## Si4O5N2 on Si(001), Si dangling bond (backed by three Si, a centre of the Pb family) with added Br near the interface, 0.9 Å into the Si from interface 1
DFT-HSE06 results
remark: one site in one model; the site was built around H, so may be tight; a lower structure may be missing; not checked against measurements
passivation reaction energy (negative if exothermic) exchanging atoms with Br2 molecules (Fermi level at mid-gap of Si): 0.11 eV
passivation reaction energy (negative if exothermic) from HBr, releasing 1/2 H2 (Fermi level at mid-gap of Si): 0.66 eV